Calculated properties

ωB97M-V//ωB97X-D3(BJ) predicts that gaseous GaCl(OH)2 (name: chlorodihydroxogallium) (remark: not checked against measurements) has a vertical ionization energy of 11.91 eV, an adiabatic ionization energy of 11.02 eV, an adiabatic electron affinity of 1.07 eV and an anion vertical detachment energy of 2.52 eV. RPBE on r2SCAN geometries gives Co on Zr's site in ZrB2 (P6/mmm) (remark: not checked against measurements; may not be converged with the cell's size) a solution energy (against bulk Co and bulk Zr) of 4.44 eV. rev-vdW-DF2 gives Si in place of one Co atom 1.9 Å below the Co/Si-terminated CoSi2(110) surface (remark: this method missed its lab check on pure metals; metastable, as a structure with a displaced host atom lies lower) a substitution energy (Si taken from solid Si, Co returned to ferromagnetic solid Co) of 1.78 eV and a segregation energy (from the like site 3.8 Å deep, negative if this site is favored) of -0.20 eV. LAK on r2SCAN geometries gives an O atom (bonded to 2 Ga and 1 Zn at 1.81 to 2.00 Å) in amorphous In-Ga-Zn-O (In:Ga:Zn = 1:2:1) (no defects, quench #1) (remark: such values missed their lab check; a learned potential made the glass) a quadrupole coupling C_Q of ¹⁷O of 5.61 MHz. r²SCAN gives Cu (Fm3̄m) (under (110)[11̄0] shear, all other stress components relaxed) a strain normal to the plane (at 1.4% shear strain) of 0.0 %, a strain normal to the plane (at 3.5% shear strain) of -0.2 %, a strain normal to the plane (at 7% shear strain) of -0.5 %, a strain normal to the plane (at 10.5% shear strain) of -1.1 %, a strain normal to the plane (at 12.2% shear strain) of -1.5 % and a strain normal to the plane (at 14% shear strain) of -1.9 %. r2SCAN with HSE06 band edges + a polaron self-interaction correction predicts that indium-site palladium (Pd_In) in bixbyite In₂O₃ (Ia3̄) (Wyckoff 8a site, 6-fold coordinated by O, mean neighbour distance 2.18 Å) has a zero phonon line (hole capture at charge 0) of 2.02 eV, a relaxation energy (hole capture at charge 0) of 0.91 eV, a mean phonon energy (hole capture at charge 0) of 52 meV, a lower bound on the Huang Rhys factor (hole capture at charge 0) of 17.4, a classical barrier to nonradiative capture (hole capture at charge 0) of 0.34 eV and an emission width at 300 K (hole capture at charge 0) of 0.59 eV. transition-state theory on HSE06-D3(BJ)//r2SCAN+rVV10 predicts that the reaction O-H* + Ru(EtCp)2 → O-Ru(EtCp)* + EtCpH (Ru(EtCp)2 = bis(ethylcyclopentadienyl)ruthenium) at a full inhibitor layer of bis(dimethylamino)dimethylsilane (bound by SiMe2(NMe2)2 + H* → SiC4H12N* + C2H7N; 3.1 per nm²) on amorphous Ta₂O₅ surface with an OH density of 4.7 nm⁻² (A = 1.27 nm², P = 10 Pa) (remark: not checked against measurements; from a constrained structure, not a true saddle; one patch of a glass that a learned potential made; the slab has a lower form; with estimated vibrations) has a log10 of the rate constant of the reaction from the adsorbed state in s⁻¹ (250 °C) of -52.0. r2SCAN+rVV10 gives the etch step (*O)2SiF2 + HF(g) + HF(g) → (*O)SiF3 + *OH + HF(g) (HF breaking the Si-O back bond, with a second HF as the proton's relay) on a-SiO₂ with a surface fluorine concentration of 4.1 at./nm² (at the Si atom initially bonded to two F (1.56, 1.58 Å) and two O (1.60, 1.61 Å), 1.61 Å bond cleaved, 1.45 nm² surface cell) (remark: not checked against measurements; a lower adsorbed state, with the proton already passed, may exist; one patch of a glass that a learned potential made; one site of one small amorphous model; the surface is metastable, as it has a lower form) a co-adsorption energy of both molecules before reaction (negative if bound) of -0.88 eV. LC-ωPBE-D3(BJ)/SMD//B3LYP-D4 with no outer waters predicts that the aqueous conversion of [WO(O2)3]²⁻ (roughly pentagonal bipyramidal, singlet, ligand bound by 6 O) to [WO(HO2)(O2)2(OH)]²⁻ (pentagonal bipyramidal, singlet, ligand bound by 5 O, protonated at O) (balanced by liquid water; ligand, in any protonation state: peroxide) (remark: not checked against measurements) has a standard Gibbs energy change at 25 °C of 15.8 kJ/mol. HSE06 ΔSCF on r2SCAN+rVV10 geometries gives a Cl atom (in ClF, which has no bond to the surface; bonded to F) of reacted ClF3 (split into ClF (with no bond to the surface) and 2 × F (on Hf)) on amorphous HfO2 with 6.7 OH per nm² (coverage 0.84 per nm²) (remark: not checked against measurements; one small patch, and a learned potential made the glass; other products may be lower; less sure, as electrons probably drifted into a level that the hole pulls down) a core-level Cl 2p3/2 binding-energy shift (relative to Cl bonded to 3 F in gaseous ClF3) of -7.54 eV. LDA predicts that Ce-doped polar orthorhombic Hf₀.₅Zr₀.₅O₂ (Pca2₁) with Ce on 6.25% of cation sites ((001) film, -2% biaxial strain, Hf₁₅Zr₁₅Ce₂O₆₄ SQS cell, homogeneous polarization switching with polar and spacer layers interchanged) (remark: not checked against measurements) has a switching barrier of 40.0 meV per formula unit, an energy of the reversed state relative to the start, with the dopants left in place of -0.5 meV per formula unit and a spontaneous polarization (half the charge switched along c) of 58.4 μC/cm². rev-vdW-DF2 gives the band of the antisymmetric C-H stretch of CH3 bonded to O (2 modes per cell) at the reacting site before the step OMe* + H* → MeOH (earlier: MeOH dissociates at a bond to H) on bare ruthenium (0001) substrate (cell area 1.0 nm²) a mean length of the stretching bonds of 1.102 Å. r²SCAN predicts that a Ga atom (bonded to 5 O; 3.71 Å from the defect) at interstitial H (charge -1; as H on metal; nearest metals Ga at 1.6 Å, Zn at 1.8 Å, Ga at 2.9 Å, Ga at 3.2 Å and Zn at 3.2 Å) in amorphous oxide of Ga and Zn in the atomic ratio 2:1 (remark: not checked against measurements; a learned potential made the glass; usually not the lowest form at this charge; includes a lasting rearrangement of the glass; without the cell's charged background, about 0.2 eV higher per unit of positive charge; with the core hole its sign may differ) has an initial-state Ga 1s binding-energy shift (relative to its element's mean in the defect-free film) of -0.20 eV and an initial-state Ga 1s binding-energy shift (relative to the same atom without the defect) of -0.16 eV. r²SCAN gives a complex of oxygen-site nitrogen and oxygen-site carbon (N_O–C_O) in monoclinic Ga₂O₃ (charge -1, at a 3-fold site of O, C1 but nearly Cs symmetry, local vibrational mode: the highest of 2) (remark: its lab check passed, but had no case like this; may lie within the host's longitudinal optical band) a harmonic wavenumber of 836 cm-1 and a harmonic wavenumber (¹⁵N in place of ¹⁴N at the defect's N) of 832 cm-1. r2SCAN molecular dynamics predicts that a recoiling N atom in Si2N2O (sinoite structure, axes c < b < a, bonded to 3 Si, 200-atom cell at 0 K, kicked along [0.34 0.45 -1], 51° from pointing at a bonded neighbour, on a line that passes 1.3 Å from the Si atom 1.1 Å ahead, one trajectory after a recoil of 17.2 eV) has a potential energy over the perfect crystal's (at 26.46 fs) of 13.09 eV, a potential energy over the perfect crystal's (at 40.92 fs) of 15.00 eV, a potential energy over the perfect crystal's (at 58.09 fs) of 14.37 eV, a potential energy over the perfect crystal's (at 89.67 fs) of 13.61 eV, a potential energy over the perfect crystal's (at 130.79 fs) of 13.35 eV and a potential energy over the perfect crystal's (at 196.26 fs) of 12.84 eV. PBE0-D3(BJ)//ωB97X-D3(BJ) predicts that the gas-phase ligand exchange WH2Cp2 + AlH3 → WH3Cp + AlH2Cp (remark: not checked against measurements; strong spin-orbit coupling is left out) has a transition-state enthalpy at 298 K (relative to the separated reactants, triplet path, step 1 of 2) of 68.1 kJ/mol. ωB97M-V//ωB97X-D3(BJ) gives the gas-phase dissociation BMe(PH3)⁺ (rearranged) → B(PH3)⁺ + CH3 (remark: not checked against measurements; a structure keeps a stray imaginary mode) a dissociation energy at 0 K of 4.72 eV. HSE06 on r2SCAN geometries predicts that an O atom (bonded to 1 In and 3 Ga; to 1 In and 2 Ga without the defect; 2.88 Å from the defect) at interstitial H (charge -1; as a hydroxyl; nearest metals In at 2.3 Å, Ga at 2.5 Å, In at 2.5 Å, Ga at 2.8 Å and Zn at 3.0 Å) in amorphous InGaZnO4 (cooled at 3 K/ps) (remark: such values missed their lab check; a learned potential made the glass; metals trap two of the electrons, and in HSE06 such forms are almost never as stable as charge +1) has a quadrupole coupling C_Q of ¹⁷O of 1.81 MHz. r2SCAN with HSE06 band edges predicts that a phosphorus interstitial (Pᵢ) in Al₇BN₈ (Cm) (alloy with ordered site occupancies, growth conditions best suited to forming the defect, μ_P − μ_P(elemental) = 0 eV) (remark: a lower state may be missing; not checked against measurements) has a formation energy with Fermi level at valence band top (charge +2) of -0.55 eV, a formation energy with Fermi level at valence band top (charge +1) of 1.76 eV, a formation energy with Fermi level at valence band top (charge 0) of 4.77 eV, a formation energy with Fermi level at valence band top (charge -1) of 8.09 eV, a formation energy with Fermi level at valence band top (charge -2) of 12.53 eV and a formation energy with Fermi level at valence band top (charge -3) of 16.50 eV. ωB97M-V//ωB97X-D3(BJ) gives NH₂⁻ loss from Zr(NH₂)₃⁻ to form Zr(NH₂)₂ in the gas phase (remark: not checked against measurements; a ground state's spin is unsure; spin-contaminated) a dissociation energy at 0 K of 3.90 eV. PBEsol on rescaled r2SCAN geometries predicts that one additional N atom incorporated in an amorphous Ru₅₀Ta₅₀ matrix (in one cell, at the most stable site, with nearby atoms Ta 2.04, Ta 2.06, Ru 2.09, Ta 2.09, Ta 2.17 Å away, without zero-point energy) (remark: not checked against measurements; a learned potential made the glass) has a solution energy at the most stable site (per atom, from N2 gas) of -2.17 eV. r2SCAN with semicore states predicts that a Ga atom (bonded to 4 O at 1.83 to 1.86 Å) in amorphous In-Ga-Zn-O (In:Ga:Zn = 4:1:1) (no defects, quench #3) (remark: such values missed their lab check; a learned potential made the glass) has a quadrupole coupling C_Q of ⁷¹Ga of -17.5 MHz. GGA-PBEsol predicts that H at the asymmetric 104° grain boundary (2 -3 5)/(-1 0 -1) in MnP-type NiSi (lowest arrangement found, 3.16 solute atoms per nm²) (remark: not checked against measurements; the solute changed the boundary's structure; may depend on the cell's size) has a segregation energy from its most stable site in bulk NiSi (negative if bound) (mean per solute atom) of -0.63 eV. PBEsol + Boltzmann transport with electron-phonon scattering predicts that L12 TaIr₃ (Pm3̄m) (remark: the same calculation in r2SCAN missed its lab check) has a phonon-limited resistivity at 295 K of 7.87 μΩ cm and an electron mean free path at 295 K, as ρλ over the phonon-limited resistivity of 16.4 nm. rev-vdW-DF2 gives Si-terminated Mo₃Si(110) with an adlayer of CO (surface cell area 1.35 nm²) (remark: not checked against measurements; lies above a mixture of thinner and denser layers in rev-vdW-DF2) a mean adsorption energy per adsorbate (negative if bound) (6.7 per nm²) of -1.53 eV, a mean adsorption energy per adsorbate (negative if bound) (7.4 per nm²) of -1.41 eV and a mean adsorption energy per adsorbate (negative if bound) (8.9 per nm²) of -1.27 eV. harmonic transition-state theory on r2SCAN+rVV10//rev-vdW-DF2 gives the reaction CH3NH* → CH2NH* + H* on Al-terminated Al3Ta(110) (remark: the same calculation in rev-vdW-DF2 missed its lab check on barriers) a log10 of the forward rate constant in s⁻¹ (200 °C) of -6.4, a log10 of the forward rate constant in s⁻¹ (300 °C) of -3.1, a log10 of the forward rate constant in s⁻¹ (400 °C) of -0.8 and a log10 of the backward rate constant in s⁻¹ (300 °C, per site at unit coverages) of 7.8. r²SCAN gives HfO₂ (polar orthorhombic, No. 29) doped with Sc and Nb on 3.12% and 3.12% of the cation sites respectively (zero stress, single Hf₃₀ScNbO₆₄ SQS cell, homogeneous polarization switching with polar and spacer layers interchanged) (remark: not checked against measurements; another path to the same state is lower) a switching barrier of 59.1 meV per formula unit. HSE06 on r2SCAN geometries gives an O atom (bonded to 3 In and 1 Zn; 2.65 Å from the defect) at an O vacancy holding two H (charge +2; as one H on metal and a hydroxyl; the missing O was bonded to 3 In and 1 Ga; nearest metals Ga at 1.8 Å, In at 2.3 Å, In at 2.5 Å, In at 2.5 Å and Ga at 3.6 Å) in amorphous In-Ga-Zn-O (In:Ga:Zn = 2:1:2) (remark: such values missed their lab check; a learned potential made the glass) a quadrupole coupling C_Q of ¹⁷O of -1.58 MHz. ωB97M-V without VV10//ωB97X-D3(BJ) predicts that gaseous Ge(NHMe)4 (name: tetrakis(methylamino)germane) (remark: not checked against measurements) has a mean static electronic polarizability of 16.9 Å³. r2SCAN-D4//ωB97X-D3(BJ) predicts that the gas-phase dissociative ionization e⁻ + V(O)Me → VMe⁺ + O + 2 e⁻ (remark: not checked against measurements; a structure keeps a stray imaginary mode) has a thermochemical threshold energy at 0 K of 13.54 eV. transition-state theory on optB88-vdW//r2SCAN+rVV10 gives H2 adsorbed on amorphous Si3N4 with 4.3 NH2 and 4.3 NH per nm², carrying the product of Mo(PhEt)2 → Mo(PhEt)* + PhEt (1.16 nm² cell, gas at 10 Pa) (remark: not checked against measurements; one patch of a glass that a learned potential made; the precursor's own reaction is doubtful; the slab has a lower form) a log10 of the equilibrium fractional coverage by the intact molecule, ignoring reactions (250 °C) of -7.5. r2SCAN + Boltzmann transport with a constant relaxation time predicts that ZrNiGa (P6̄2m) (r²SCAN geometry) (remark: this method missed its lab check on Hall coefficients for a constant mean free path; so anisotropic that a polycrystal's value can lie far from the mean; numerically unsure, as it hardly conducts in one direction) has an ordinary weak-field Hall coefficient at 295 K (negative if electron-like) (field along a) of -1.60 ×10⁻¹⁰ m³/C, an ordinary weak-field Hall coefficient at 295 K (negative if electron-like) (field along c) of 23.9 ×10⁻¹⁰ m³/C and an ordinary weak-field Hall coefficient at 295 K (negative if electron-like) (averaged over directions) of 6.91 ×10⁻¹⁰ m³/C.